Calculated properties

oxygen-modified germanium (100) (starting surface: clean, p(2×2) asymmetric dimers, amount added: 3.1 atoms/nm²), recoil ejection of O from the surface, outward normal impulse on the oxygen atom, bound to the surface via 2 germanium neighbors and recessed 0.13 Å from the highest atom, 1.28 nm² simulation cell at 0 K; r²SCAN (remark: Bader's method divides the host's own bonds unreliably); mean Bader charge on the bonded Ge neighbors before the kick 0.97 e
glassy HfOF₂, reaction Hf(CO)* + 4 F* → Hf vacancy + HfF4(CO)(g) at a top Hf atom (originally bonded to 6 F), 1.39 nm² surface cell; HSE06-D3(BJ)//r2SCAN+rVV10 (remark: not checked against measurements; a state may be metastable; one site of one small amorphous model); E_des of the etch product 2.57 eV
4H-SiC (space group P63mc), Sc on Si's site next to a vacancy of C, 4H polytype, charge -1, on the C site with 4 Si at 1.88 to 1.90 Å and the Si site with 4 C at 1.88 to 1.89 Å; r²SCAN (remark: such values missed their lab check; the ground state's spin is unsure; the frozen core may make Si's shifts 10 to 20% too large); initial-state shift in Si 2p core-electron binding energy (ΔCEBE) from its perfect-crystal value, for a single atom 2.2 Å from the defect center -1.16 eV; Si 2p core-electron binding energy shift ΔCEBE referenced to defect-free bulk (initial-state model, mean of 2 atoms at a distance of 2.3 Å from the defect centre) -0.07 eV; initial-state ΔEB(Si 2p) w.r.t. perfect crystal (avg. of 2 atoms at r = 3.3 Å from defect center, lower-valued of 2 site types at this r) -0.54 eV; average initial-state Si 2p core-level shift (CLS, binding-energy scale) from pristine bulk for 2 atoms in the shell 3.3 Å from the defect center, higher in value of the shell's 2 environments -0.47 eV; initial-state shift in Si 2p core-electron binding energy (ΔCEBE) from its perfect-crystal value, for a single atom 3.4 Å from the defect center -0.51 eV; initial-state shift in Si 2p core-electron binding energy (ΔCEBE) from its perfect-crystal value, for a single atom 4.0 Å from the defect center -0.52 eV
W(110)/wz-Al₀.₆₇Sc₀.₃₃N(0001)/W(110) heterostructure under short-circuit conditions, 8 cation planes thick, ordered alloy with zigzag chains of the rarer cation, bcc W strained to fit the film, abrupt single-domain model, with 2/3 N added for each outermost cation at its top interface, polarized toward the top interface; TASK on r2SCAN+rVV10 geometries (remark: the same calculation in HSE06 missed its lab check); Schottky barrier for electrons ΦBn (P away from the contact) 1.26 eV; electron barrier Φe at the interface with positive bound polarization charge 2.45 eV; φBp at the interface where P points from the electrode into the film 2.74 eV; p-type Schottky barrier with polarisation pointing towards the interface 1.55 eV
amorphous indium gallium oxide with an atomic In:Ga ratio of 1:1, O atom (of a hydroxyl; neighbours Ga at 1.92 Å (which has 4 O), In at 2.15 Å (4 O); H at 0.987 Å; 0.99 Å from the defect) at an O vacancy holding two H (charge +2; as one H on metal and a hydroxyl; the missing O was bonded to 3 In and 1 Ga; nearest metals In at 2.0 Å, In at 2.2 Å, Ga at 2.4 Å, In at 2.8 Å and In at 3.8 Å); r²SCAN (remark: not checked against measurements; a learned potential made the glass; without the cell's charged background, about 0.2 eV higher per unit of positive charge; with the core hole its sign may differ); initial-state contribution to the O 1s binding energy shift from the average over O atoms in the defect-free film 1.06 eV; initial-state ΔBE(O 1s) vs. the same atom without the defect 0.92 eV
a single Sb adatom at a close-packed step of Ta(110); GGA-PBEsol; adatom energy at the step bottom relative to the terrace -0.780 eV
amorphous indium zinc oxide with an atomic In:Zn ratio of 5:1, O atom (neighbours Zn at 2.00 Å (which has 4 O), In at 2.11 Å (5 O), In at 2.19 Å (6 O), In at 2.41 Å (5 O); 3.24 Å from the defect) at an O vacancy (charge 0; the missing O was bonded to 3 In; nearest metals In at 1.7 Å, In at 1.8 Å, In at 2.1 Å, In at 3.5 Å and In at 3.8 Å), 1 eV broadening, energies calibrated against the measured ZnO peak; LAK with a full core hole on r2SCAN geometries (remark: such values missed their lab check; a learned potential made the glass; it may ionize in a larger cell); X-ray absorption onset E_onset at the O K edge (0.25 Mb criterion) 531.28 eV; centre of gravity of the oxygen K-edge X-ray absorption spectrum over 528–548 eV 538.33 eV; O K-edge XAS peak position (1st of 4 peaks) 533.3 eV; hν at the 2nd of 4 O K-edge absorption maxima 537.1 eV; photon energy at the 3rd of 4 O K-edge absorption maxima 539.0 eV; oxygen K-edge absorption peak energy (4th of 4 peaks) 544.9 eV
amorphous SiO2 with 4.1 OH per nm², band of the O-H stretch of hydrogen-bonded OH bonded to Si (the lower in wavenumber of 2 such; one mode per cell) at the reacting site after the step O-H* + O-Ru(C5H5)* → (O)2Ru* + CpH (earlier: RuCp2 binds at O-H and loses Cp as CpH), 1.5 nm² cell; rev-vdW-DF2 (remark: such values missed their lab check in r2SCAN+rVV10; one small patch, and a learned potential made the glass; the product may have lower forms); vibrational frequency in the harmonic approximation 3298 1/cm
the aqueous cleavage of the Sc-O bond of Sc(OH)2(H2O)-OSi(OH)3 (a cluster model of a silicate of Sc) by HCl, 3 further explicit waters, etchant at 1 mol/L, its parts already together, a path on which the metal first binds the new group; ωB97M-V/C-PCM//B3LYP-D4 (remark: this method missed its lab check; the metal has fewer neighbors than in many solids, so may react far more easily than its film; the metal may hold too few waters; ωB97M-V's barriers on metals are below measured ones; forms with a further bridge, which can be much lower, were left out); free energy of activation ΔG_act (25 °C, max. rise from reactants or any prior minimum) 61.6 kJ mol⁻¹; log10(k_Eyring/s⁻¹) per bond at 25 °C with 1 mol/L pre-associated etchant 2.0
hydroxylated m-HfO₂(-111) (2.3 terminal OH and 2.3 μ-OH per nm²), band of the wag of CH2 bonded to C and Si (mixed with the rock of CH3 bonded to C; one mode per cell) at the reacting site after the step O-H* + Si(nPr)Cl3 → O-Si(nPr)Cl2* + HCl, cell area 1.3 nm²; GGA-PBEsol (remark: not checked against measurements; the product may have lower forms; rough, from few k-points); integrated IR absorption intensity per cell, summed over both in-plane polarisations 2.5 km/mol
corundum (Al₂O₃), complex of a Mg dopant on an Al site and an Al vacancy, most stable geometry for each charge state; HSE (remark: the spin is unsure; the pair may not be bound; its two charges lie on unlike sites or axes; not checked against measurements); transition level ε(-1/-2) measured from the VBM 1.80 eV; pressure coefficient of the (-1/-2) charge transition level with respect to the valence band edge 22 meV/GPa; pressure coefficient of the depth of the (-1/-2) charge transition level below the conduction band edge 29 meV/GPa
amorphous Ga-Zn oxide (Ga:Zn = 1:1), O atom (bonded to 3 Ga and 1 Zn; 3.14 Å from the defect) at an O vacancy holding one H (charge -1; as H on metal; the missing O was bonded to 2 Ga and 1 Zn; nearest metals Ga at 1.2 Å, Ga at 1.7 Å, Zn at 2.7 Å, Ga at 3.5 Å and Zn at 3.6 Å); LAK on r2SCAN geometries (remark: such values missed their lab check; a learned potential made the glass; metals trap two of the electrons; the sign means little, as η is near 1); electric quadrupole coupling constant C_Q of the O-17 nucleus 3.50 MHz
gaseous Rh(CO)(PMe3), name: carbonyl(trimethylphosphine)rhodium; binary-encounter-Bethe (BEB) theory on G0W0 levels//ωB97X-D3(BJ) (remark: not checked against measurements); total ionisation cross section σ_ion for 50 eV electrons 23.6 Å²; total ionisation cross section σ_ion for 70 eV electrons 24.6 Å²; total ionisation cross section σ_ion for 100 eV electrons 23.8 Å²; total ionisation cross section σ_ion for 200 eV electrons 18.9 Å²; total ionisation cross section σ_ion for 500 eV electrons 11.1 Å²; total ionisation cross section σ_ion for 1000 eV electrons 6.75 Å²
amorphous InGaZnO4 of low density (5.24 g/cm³), O atom (neighbours Ga at 1.91 Å (which has 5 O), In at 2.03 Å (5 O), In at 2.15 Å (7 O), In at 2.51 Å (6 O)), defect-free, quenched sample 2, 1 eV broadening, energy scale calibrated to ZnO's measured peak; LAK with a full core hole on r2SCAN geometries (remark: not checked against measurements; a learned potential made the glass); O K-edge absorption intensity at the top of peak 1 of 3 (as a cross section) 1.18 Mb; oxygen K-edge photoabsorption cross section at peak 2 of 3 0.66 Mb; photoabsorption cross-section σ at the 3rd of 3 O K-edge peaks 0.42 Mb
tetragonal MoSi₂ (space group I4/mmm, tetragonal), Hf dopant on a Mo site; RPBE on r2SCAN geometries (remark: not checked against measurements; may not be converged with the cell's size); Hf impurity formation energy, referenced to bulk Hf and bulk Mo 1.13 eV
HfZrO₄ (space group Pc, monoclinic), F dopant on an O site, O site, CN = 1 Hf + 2 Zr, ⟨d⟩ = 2.11 Å, M = 0 μB (q = +1) and 1 μB (q = 0), metastable geometry for q = +1; HSE06 + one-dimensional multiphonon theory (remark: from an extrapolated curve; near or past the s-wave limit, so it only shows fast capture; such values missed their lab check badly, and real capture can be far faster); direct multiphonon electron capture cross-section at 300 K, charge state +1 4.3e-14 cm²; direct multiphonon electron capture cross-section at 150 K, charge state +1 5.7e-14 cm²; direct multiphonon electron capture cross-section at 450 K, charge state +1 3.9e-14 cm²; direct multiphonon electron capture coefficient at 300 K for the defect in charge state +1 3.7e-07 cm³/s; activation energy of the electron capture cross-section near 300 K, charge state +1 -0.01 eV
h-BN (space group P6₃/mmc, hexagonal), complex of an Al dopant on a B site and antisite N on the B sublattice, at the measured lattice, charge +1, spin 1/2, about C1 symmetry, nucleus: N with 3 N at 1.34 to 1.40 Å, part of the defect and with the most spin; r2SCAN on HSE06 geometries (remark: in a test radical the isotropic part was over 25% off the all-electron value); ¹⁴N Fermi contact hyperfine constant 51.1 MHz; axial part b of the ¹⁴N hyperfine interaction (A∥ = a_iso + 2b) 31.2 MHz
wurtzite-type GaN substituted with calcium on 18.8% of the cation sites and compensating nitrogen vacancies on 6.25% of the nitrogen sites, single-domain, fully relaxed Ga₃₉Ca₉N₄₅ supercell, one special quasi-random structure; r2SCAN+rVV10; clamped-ion piezoelectric stress constant e33 -0.61 C/m²; internal-strain contribution to the piezoelectric constant e33 1.74 C/m²; clamped-ion elastic stiffness C33 353 GPa
amorphous In-Ga-Zn-O (In:Ga:Zn = 1:2:1), O atom (bonded to 2 Ga and 1 Zn; 2.71 Å from the defect) at interstitial H (charge -1; as H on metal; nearest metals Ga at 1.6 Å, Zn at 2.6 Å, Ga at 2.8 Å, Zn at 2.9 Å and In at 3.0 Å); HSE06 on r2SCAN geometries (remark: such values missed their lab check; a learned potential made the glass; usually not the lowest form at this charge; includes a lasting rearrangement of the glass); electric quadrupole coupling constant C_Q of the O-17 nucleus 4.99 MHz
thermal Ir ALD on Ir(100) using (MeCp)Ir(COD) followed by H₂, doses: 10 Pa for 2 s then 100 Pa for 10 s, with 5 s purges, cod: 1,5-cyclooctadiene; a mean-field microkinetic model on optB88-vdW//rev-vdW-DF2 (worse than guessing on published processes) (remark: this model missed its lab check; the model has no sink for the precursor's carbon, so any that stays limits growth; no sign that the precursor is stable); ALD window upper limit (scan range 50–400 °C) 400 °C
amorphous In-Ga-Zn-O (In:Ga:Zn = 1:1:4), In atom (with a share of the trapped electrons; neighbours O at 2.07, 2.18, 2.41, 2.46 and 2.55 Å; nearest metal In at 2.94 Å; 3.82 Å from the defect) at interstitial H (charge -1; as a hydroxyl; nearest metals Zn at 2.5 Å, Zn at 2.5 Å, Zn at 2.5 Å, Zn at 2.8 Å and Ga at 3.2 Å); LAK ΔSCF on r2SCAN geometries (remark: not checked against measurements; a learned potential made the glass; it may ionize in a larger cell; metals trap two of the electrons, and in HSE06 such forms are almost never as stable as charge +1; without the cell's charged background, about 0.2 eV higher per unit of positive charge); In 3d core-level shift (CLS) from the mean In binding energy in the pristine film -0.69 eV
one adsorbed Os atom on an Ru(10-10) substrate; transition-state theory on PBEsol (remark: the same calculation in r2SCAN+rVV10 missed its lab check on barriers; functionals disagree on its spin); hop frequency per pathway in the second easiest direction at 25 °C 1.3e-11 s⁻¹; hop frequency per pathway in the second easiest direction at 100 °C 5.6e-07 s⁻¹; hop frequency per pathway in the second easiest direction at 250 °C 0.11 s⁻¹; hop frequency per pathway in the second easiest direction at 400 °C 90 s⁻¹
the reaction Al(CH3)2Cl* → Al(CH3)2* + Cl* on Al-terminated θ-CuAl2(001) precovered with 1.1 iPr-amd per nm², 1.83 nm² cell, iPr-amd: N,N'-diisopropylacetamidinate; harmonic transition-state theory on RPBE//rev-vdW-DF2 (remark: may be too fast, as any rise to the separated fragments isn't counted); log10 of the forward rate constant in s⁻¹ at 200 °C 10.5; log10 of the forward rate constant in s⁻¹ at 300 °C 10.9; log10 of the forward rate constant in s⁻¹ at 400 °C 11.2; log10 of the reactive sticking coefficient at 300 °C, neglecting site blocking by the layer -5.6
hafnon (HfSiO₄), complex of a B dopant on a Si site and a La dopant on a Hf site, charge -1, Cs symmetry, local vibrational mode: the highest of 2, in a phonon gap; r²SCAN (remark: its lab check passed, but had no case like this); ¹¹B→¹⁰B isotope shift of the harmonic frequency for the defect's B atom 26.6 1/cm